Relaxed structures from a DFT study of the aqueous equilibrium [Ce(H2O)8]³⁺ + C3H6NO2⁻ ⇌ [Ce(C3H6NO2)(H2O)7]²⁺ + H2O; ligand, in any protonation state: L-alaninate

They can include metastable forms and fragments. Learned potentials proposed many of the starting structures.

A dissolved species (3 C, 1 Ce, 22 H, 1 N and 10 O atoms, charge +2, doublet), relaxed in B3LYP-D4 in a continuum of water:
37
pbc="F F F"
Ce 1.053 -0.74 -0.439
N -2.426 1.641 -0.263
C -2.223 1.631 1.212
C -3.55 1.715 1.959
C -1.397 0.398 1.601
O -1.144 -0.446 0.686
O -0.99 0.312 2.781
H -3.049 0.878 -0.554
H -1.483 1.515 -0.798
H -1.604 2.511 1.445
H -3.366 1.753 3.042
H -4.095 2.626 1.668
H -4.179 0.838 1.739
O 2.348 -2.741 -1.55
O 0.016 -3.151 -0.003
O 3.589 -0.597 0.194
O 1.52 1.657 0.647
O 1.264 -1.178 2.14
O 2.492 0.042 -2.51
O -0.104 1.178 -1.422
O -0.555 -1.323 -2.459
H 3.431 0.06 -2.263
H 0.501 -0.703 2.553
H 3.983 -1.43 0.498
H -0.114 -1.56 -3.29
H 0.223 1.731 -2.146
H -0.816 -3.274 -0.486
H 2.575 -2.628 -2.487
H 1.15 1.803 1.532
H -2.865 2.521 -0.558
H 2.06 -0.802 2.546
H -0.217 -3.269 0.931
H 1.782 -3.529 -1.512
H 3.784 0.046 0.893
H 2.297 0.939 -2.823
H 0.821 1.932 0.009
H -0.712 -0.355 -2.512

A dissolved species (3 C, 1 Ce, 18 H, 1 N and 8 O atoms, charge +2, doublet), relaxed in B3LYP-D4 in a continuum of water:
31
pbc="F F F"
Ce 0.785 1.476 0.303
N -2.298 -2.845 0.272
C -0.825 -2.778 0.526
C -0.078 -3.652 -0.475
C -0.375 -1.316 0.485
O 0.836 -1.077 0.756
O -1.204 -0.422 0.179
H -2.533 -2.512 -0.674
H -2.825 -2.262 0.936
H -0.671 -3.15 1.55
H 0.995 -3.636 -0.242
H -0.223 -3.281 -1.502
H -0.432 -4.692 -0.414
O 1.251 3.319 -1.488
O 1.96 2.824 1.574
O -0.445 1.208 2.603
O -1.444 2.749 -0.118
O 3.153 0.691 -0.414
O 0.533 0.44 -2.144
H 0.569 3.467 -2.163
H -1.335 0.824 2.567
H 3.182 0.1 -1.184
H -0.37 0.161 -2.363
H -1.407 3.718 -0.079
H 2.504 3.356 2.165
H -2.642 -3.811 0.36
H 1.447 4.198 -1.126
H -2.184 2.498 0.458
H 3.796 1.392 -0.606
H -0.532 2.011 3.14
H 0.813 1.001 -2.883

A dissolved species (3 C, 1 Ce, 20 H, 1 N and 9 O atoms, charge +2, doublet), relaxed in B3LYP-D4 in a continuum of water:
34
pbc="F F F"
Ce -0.93 0.808 -0.537
N 0.563 -2.214 1.696
C 1.936 -1.649 1.578
C 2.982 -2.754 1.458
C 1.981 -0.67 0.396
O 1.041 -0.739 -0.456
O 2.923 0.152 0.356
H -0.18 -1.418 1.716
H 0.344 -2.822 0.898
H 2.11 -1.064 2.493
H 2.817 -3.35 0.547
H 3.987 -2.312 1.413
H 2.935 -3.419 2.334
O -1.886 -1.532 -1.255
O -1.113 -0.183 1.526
O -1.53 2.796 1.044
O -0.409 0.386 -3.111
O 1.268 2.223 -0.512
O -3.485 1.024 -0.911
O -1.399 3.034 -1.898
H -1.337 -2.26 -0.924
H -0.603 3.435 -2.28
H -1.351 3.672 0.668
H 1.293 2.973 0.101
H 0.01 1.139 -3.557
H -1.656 0.098 2.275
H -4.032 0.29 -0.589
H -3.899 1.828 -0.558
H 2.008 1.628 -0.242
H -2.005 2.919 -2.646
H 0.478 -2.78 2.549
H 0.184 -0.365 -3.275
H -1.937 -1.671 -2.214
H -1.104 2.796 1.916

A dissolved species (3 C, 1 Ce, 18 H, 1 N and 8 O atoms, charge +2, doublet), relaxed in B3LYP-D4 in a continuum of water:
31
pbc="F F F"
Ce 0.457 0.67 -0.135
N -1.858 -0.562 0.224
C -1.741 -1.699 1.155
C -1.294 -2.959 0.408
C -0.713 -1.366 2.249
O 0.198 -0.516 1.938
O -0.78 -1.95 3.344
H -2.311 -0.858 -0.643
H -2.463 0.159 0.626
H -2.702 -1.903 1.655
H -0.314 -2.805 -0.068
H -1.221 -3.81 1.1
H -2.026 -3.212 -0.375
O -1.106 1.506 -2.033
O 1.851 2.376 -1.512
O -1.058 2.529 0.812
O 0.542 -1.021 -2.091
O 2.657 -0.71 -0.062
O 1.866 2.033 1.555
H 1.833 2.283 -2.478
H 2.741 2.333 1.261
H 3.303 -0.547 -0.767
H -1.026 1.06 -2.891
H -1.765 2.879 0.247
H -0.311 -1.218 -2.511
H -1.022 2.452 -2.229
H 3.156 -0.625 0.767
H -0.611 3.306 1.183
H 2.02 1.577 2.398
H 2.788 2.485 -1.282
H 0.908 -1.886 -1.842

A dissolved species with 12 outer waters (3 C, 1 Ce, 44 H, 1 N and 21 O atoms, charge +2, doublet), relaxed in B3LYP-D4 in a continuum of water:
70
pbc="F F F"
Ce 0.594 -0.933 0.876
N -1.576 -1.53 2.27
C -1.43 -2.791 3.02
C -1.828 -3.99 2.153
C 0.03 -2.964 3.473
O 0.925 -2.396 2.751
O 0.277 -3.669 4.469
H -1.699 -0.753 2.923
H -2.424 -1.554 1.702
H -2.057 -2.785 3.926
H -1.184 -4.063 1.264
H -1.745 -4.923 2.728
H -2.872 -3.882 1.818
O 0.777 0.665 2.97
O -1.15 -1.985 -0.661
O 1.645 -3.004 -0.295
O 1.883 2.663 0.321
O 3.004 0.075 0.909
O -0.564 1.295 0.463
O 1.098 -0.039 -1.636
H 1.004 2.239 0.444
H -0.835 -2.134 -1.573
H 0.581 0.751 -1.901
H 1.341 -3.058 -1.221
H 1.618 0.398 3.42
H 3.438 -0.124 0.045
H -1.423 1.415 0.935
H 0.948 1.566 2.655
H 2.055 0.153 -1.751
H 2.797 1.034 0.858
H -0.76 1.503 -0.483
H -2.023 -1.53 -0.704
H 2.613 -3.031 -0.341
H 2.112 2.468 -0.601
O 3.273 -0.185 3.69
H 3.881 0.469 4.066
H 3.437 -0.162 2.723
O -3.14 3.23 -0.862
H -2.384 2.811 -1.328
H -2.863 4.147 -0.717
O -2.134 -0.057 -3.598
H -1.582 -0.843 -3.454
H -2.206 0.018 -4.562
O -0.911 1.892 -2.12
H -0.557 2.698 -2.575
H -1.353 1.303 -2.776
O 3.835 -0.252 -1.678
H 3.807 -1.092 -2.205
H 4.535 0.292 -2.068
O -3.155 1.519 1.323
H -3.252 2.234 0.651
H -3.381 0.703 0.826
O 0.624 -2.335 -2.917
H 0.762 -1.394 -2.636
H 0.275 -2.314 -3.821
O 3.472 -2.58 -3.054
H 2.494 -2.582 -3.144
H 3.812 -2.599 -3.961
O -1.897 1.286 3.88
H -0.96 1.115 3.662
H -2.332 1.428 3.014
O 0.058 4.254 -3.01
H 0.332 4.618 -2.13
H 0.871 4.224 -3.536
O 0.674 5.089 -0.465
H 1.271 5.848 -0.377
H 1.171 4.326 -0.092
O -3.554 -0.666 -0.449
H -4.271 -1.285 -0.242
H -3.82 -0.25 -1.285

A dissolved species with 12 outer waters (3 C, 1 Ce, 44 H, 1 N and 21 O atoms, charge +2, doublet), relaxed in B3LYP-D4 in a continuum of water:
70
pbc="F F F"
Ce 0.229 0.202 -0.047
N -1.47 -1.307 1.386
C -1.017 -2.683 1.657
C -1.676 -3.686 0.706
C 0.513 -2.757 1.562
O 1.13 -1.681 1.256
O 1.094 -3.843 1.771
H -1.435 -0.755 2.244
H -2.446 -1.311 1.088
H -1.266 -2.978 2.692
H -1.413 -3.469 -0.339
H -1.356 -4.708 0.948
H -2.771 -3.635 0.81
O 0.273 0.801 2.511
O -1.213 -1.245 -1.658
O 1.766 -1.408 -1.59
O 0.313 2.878 0.376
O 2.751 0.903 0.156
O -2.075 1.388 -0.485
O 0.616 1.312 -2.436
H 0.033 3.367 -0.424
H -2.172 -1.18 -1.465
H 1.573 1.396 -2.619
H 2.222 -2.119 -1.079
H 1.176 0.939 2.89
H 3.235 0.241 0.708
H -2.549 1.781 0.289
H -0.221 1.619 2.729
H 0.209 2.207 -2.451
H 3.145 0.869 -0.746
H -2.724 0.743 -0.848
H -1.119 -0.983 -2.599
H 1.391 -1.871 -2.379
H 1.201 3.209 0.639
O -3.858 -0.654 -1.065
H -4.266 -0.558 -0.167
H -4.58 -0.584 -1.706
O 0.901 -2.623 -3.908
H 0.299 -3.364 -3.742
H 0.318 -1.881 -4.187
O 2.804 1.259 3.501
H 2.98 2.033 2.93
H 3.245 0.508 3.051
O -1.141 3.198 2.639
H -0.937 3.985 3.166
H -0.644 3.29 1.787
O -4.761 -0.154 1.452
H -4.497 -0.781 2.143
H -4.282 0.68 1.661
O 3.047 -3.492 -0.243
H 3.083 -4.295 -0.784
H 2.454 -3.717 0.51
O 3.298 0.619 -2.495
H 4.107 0.462 -3.005
H 2.885 -0.265 -2.323
O -1.014 3.433 -1.978
H -1.629 2.782 -1.565
H -1.554 4.062 -2.479
O -3.488 2.308 1.682
H -4.095 3.041 1.499
H -2.72 2.706 2.164
O -0.59 -0.342 -4.21
H -1.197 0.083 -4.834
H -0.136 0.379 -3.709
O 3.601 -0.942 1.95
H 2.751 -1.408 1.736
H 4.312 -1.588 1.834
O 2.842 3.259 1.415
H 2.991 2.44 0.876
H 3.528 3.888 1.146

A dissolved species with 12 outer waters (3 C, 1 Ce, 46 H, 1 N and 22 O atoms, charge +2, doublet), relaxed in B3LYP-D4 in a continuum of water:
73
pbc="F F F"
Ce 1.5 -0.008 0.383
N -1.018 -1.684 3.185
C -0.024 -2.712 3.54
C -0.533 -4.149 3.361
C 1.249 -2.507 2.71
O 2.368 -2.646 3.245
O 1.089 -2.195 1.475
H -1.469 -1.923 2.299
H -1.757 -1.672 3.89
H 0.252 -2.554 4.592
H -1.419 -4.313 3.994
H 0.238 -4.881 3.647
H -0.815 -4.328 2.311
O 2.157 2.416 1.113
O 3.579 0.781 -0.974
O 0.447 0.506 2.599
O 0.431 1.627 -1.383
O -0.576 -0.235 -3.317
O 1.423 -1.448 -1.788
O -1.03 -0.597 0.012
O 3.595 -0.685 1.685
H 1.361 2.837 1.525
H 2.369 2.945 0.313
H 3.79 0.201 -1.743
H 3.434 1.681 -1.332
H -0.213 -0.212 2.882
H 0.019 1.386 2.644
H 0.092 1.101 -2.135
H -0.358 2.077 -0.977
H -0.334 -0.3 -4.253
H -1.337 -0.862 -3.186
H 1.176 -2.372 -1.543
H 0.705 -1.099 -2.368
H -1.258 -0.269 -0.871
H -1.289 -1.559 -0.022
H 3.903 0.095 2.209
H 3.349 -1.392 2.325
O -4.203 0.226 -1.796
H -3.984 0.405 -0.856
H -3.697 0.905 -2.301
O 0.785 -3.848 -0.648
H 1.309 -4.661 -0.693
H 0.994 -3.424 0.218
O -0.214 3.185 2.18
H -0.789 3.222 1.373
H -0.411 3.976 2.703
O 3.889 -1.121 -2.93
H 3.816 -0.842 -3.855
H 2.97 -1.354 -2.655
O -2.857 4.792 -1.634
H -2.307 5.197 -2.324
H -3.66 4.507 -2.098
O -1.607 2.872 -0.105
H -2.075 3.562 -0.631
H -2.292 2.229 0.192
O 4.134 1.708 2.891
H 4.984 2.119 2.67
H 3.481 2.108 2.268
O -1.875 -3.114 -0.384
H -2.207 -2.826 -1.264
H -1.02 -3.561 -0.561
O -2.567 1.898 -3.297
H -2.255 2.633 -2.745
H -1.814 1.275 -3.34
O -2.697 -1.83 -2.703
H -3.324 -1.134 -2.36
H -3.166 -2.276 -3.425
O 2.552 3.313 -1.476
H 1.695 2.865 -1.671
H 2.583 4.122 -2.007
O -3.229 0.824 0.783
H -3.586 0.78 1.682
H -2.453 0.217 0.755

A dissolved species with 12 outer waters (3 C, 1 Ce, 46 H, 1 N and 22 O atoms, charge +2, doublet), relaxed in B3LYP-D4 in a continuum of water:
73
pbc="F F F"
Ce 0.401 -0.457 0.373
N -1.857 -1.344 3.945
C -0.629 -1.983 4.44
C -0.875 -3.302 5.185
C 0.365 -2.201 3.291
O 1.566 -2.439 3.569
O -0.082 -2.133 2.101
H -2.399 -2.012 3.39
H -2.447 -1.088 4.74
H -0.145 -1.272 5.13
H -1.556 -3.132 6.034
H 0.066 -3.72 5.575
H -1.336 -4.044 4.512
O 1.709 0.85 2.285
O 2.51 0.525 -0.705
O -1.021 0.607 2.261
O -0.06 2.111 -0.099
O -0.291 -0.134 -2.139
O 0.796 -2.75 -0.868
O -2.097 -1.313 0.12
O 2.603 -1.815 1.106
H 0.877 1.044 2.757
H 1.997 1.724 1.939
H 2.816 0.187 -1.584
H 2.549 1.49 -0.781
H -1.441 -0.065 2.894
H -1.704 1.241 1.951
H -0.027 2.348 -1.055
H -0.955 2.375 0.241
H -0.071 0.772 -2.472
H 0.176 -0.766 -2.739
H 1.516 -3.15 -0.353
H -0.005 -3.323 -0.729
H -2.607 -1.096 0.916
H -2.59 -0.925 -0.645
H 3.381 -1.242 1.181
H 2.383 -2.101 2.03
O 1.201 -1.982 -3.455
H 1.135 -2.487 -2.612
H 0.926 -2.583 -4.188
O 0.26 2.435 -2.788
H 1.214 2.532 -3.071
H -0.277 2.936 -3.42
O 3.254 -0.264 -3.197
H 4.113 -0.699 -3.307
H 2.566 -0.949 -3.404
O -4.225 2.024 -1.063
H -4.252 2.75 -1.705
H -3.791 1.275 -1.538
O -3.024 4.995 2.182
H -2.259 5.592 2.176
H -3.248 4.899 3.121
O -2.488 2.556 0.984
H -2.69 3.425 1.4
H -3.162 2.407 0.276
O 0.461 -3.555 -5.584
H 0.922 -4.407 -5.624
H -0.481 -3.788 -5.595
O -1.55 -3.968 -0.364
H -1.91 -3.071 -0.171
H -2.044 -4.284 -1.135
O 2.858 2.524 -3.408
H 3.063 1.565 -3.409
H 3.259 2.876 -2.578
O 2.089 3.306 1.016
H 1.234 3.009 0.607
H 1.88 4.1 1.531
O -2.983 -0.164 -2.158
H -3.384 -0.698 -2.86
H -2.007 -0.149 -2.333
O 3.866 3.609 -1.067
H 3.261 3.554 -0.288
H 4.698 3.211 -0.767

A dissolved species (1 Ce, 18 H and 9 O atoms, charge +3, doublet), relaxed in B3LYP-D4 in a continuum of water:
28
pbc="F F F"
Ce 0.019 0.043 -0.018
O -2.397 -0.914 -0.111
O 1.471 1.59 1.486
O 0.151 -2.322 -1.082
O 2.3 -1.14 0.435
O -1.501 1.094 1.825
O -0.895 0.073 -2.475
O 1.839 1.031 -1.577
O -0.117 -1.532 2.033
O -0.649 2.472 -0.684
H -2.92 -0.791 0.697
H -2.485 -1.852 -0.34
H 2.427 1.574 1.32
H 1.376 1.439 2.44
H -0.03 -3.069 -0.49
H -0.446 -2.441 -1.838
H 3.08 -0.564 0.462
H 2.504 -1.819 -0.227
H -1.35 2.042 1.967
H -1.385 0.683 2.696
H -0.658 0.868 -2.979
H -1.863 0.022 -2.519
H 2.417 0.387 -2.016
H 1.529 1.623 -2.282
H -0.941 -2.03 2.154
H 0.594 -2.192 2.061
H -1.577 2.59 -0.943
H -0.492 3.136 0.006

A dissolved species (1 Ce, 16 H and 8 O atoms, charge +3, doublet), relaxed in B3LYP-D4 in a continuum of water:
25
pbc="F F F"
Ce 0.103 -0.018 0.014
O -1.642 0.745 1.732
O 1.375 1.46 1.673
O -0.48 2.398 -0.679
O -1.012 -2.112 1.001
O 1.979 -1.498 0.923
O 0.467 -1.714 -1.881
O 2.15 0.76 -1.314
O -2.026 -0.094 -1.452
H -1.719 1.704 1.859
H -2.55 0.43 1.594
H 0.964 2.297 1.942
H 1.663 1.035 2.497
H -0.066 2.712 -1.499
H -1.423 2.609 -0.77
H -0.816 -2.944 0.541
H -1.977 -2.096 1.106
H 2.859 -1.092 0.979
H 1.833 -1.922 1.785
H 1.197 -2.341 -1.751
H -0.294 -2.253 -2.148
H 2.077 0.777 -2.282
H 2.527 1.619 -1.066
H -2.434 -0.963 -1.593
H -2.755 0.499 -1.21

A dissolved species (1 Ce, 14 H and 7 O atoms, charge +3, doublet), relaxed in B3LYP-D4 in a continuum of water:
22
pbc="F F F"
Ce -0.095 -0.245 0.036
O 0.487 -1.446 -2.128
O 2.206 0.677 -0.47
O 1.299 -1.088 1.968
O -2.55 0.318 0.268
O -0.895 -2.619 0.456
O -0.087 1.739 1.628
O -0.52 1.543 -1.733
H -0.211 -1.965 -2.559
H -0.693 2.441 -1.408
H -2.846 1.222 0.073
H 1.816 -1.899 1.837
H -0.88 2.298 1.646
H 2.25 1.569 -0.853
H -1.189 -2.869 1.347
H 0.908 -0.935 -2.838
H 0.666 2.35 1.578
H 2.864 0.664 0.243
H 1.893 -0.465 2.417
H -1.555 -2.992 -0.152
H -3.009 0.059 1.084
H 0.14 1.644 -2.438

A dissolved species (1 Ce, 18 H and 9 O atoms, charge +3, doublet), relaxed in B3LYP-D4 in a continuum of water:
28
pbc="F F F"
Ce 0.001 -0.026 0.019
O 1.485 -1.555 -1.51
O 2.4 0.967 -0.296
O 0.076 0.914 -2.41
O 0.731 -2.125 1.383
O 1.067 0.599 2.308
O -1.731 -0.311 1.92
O -2.332 0.843 -0.79
O -1.45 -1.984 -0.835
O -0.236 2.522 0.381
H -0.974 -2.81 -1.017
H -2.992 0.152 -0.955
H 2.871 0.632 -1.076
H 1.131 -2.873 0.911
H 1.366 -2.513 -1.414
H -0.701 1.469 -2.588
H 0.494 2.944 0.86
H -1.566 -1.059 2.517
H 0.49 1.051 2.945
H -2.653 -0.408 1.634
H 0.845 1.462 -2.633
H 1.363 -1.894 2.083
H 1.863 1.15 2.244
H 2.444 1.934 -0.364
H -0.369 3.061 -0.415
H -2.191 -2.237 -0.262
H 1.333 -1.375 -2.452
H -2.764 1.471 -0.188
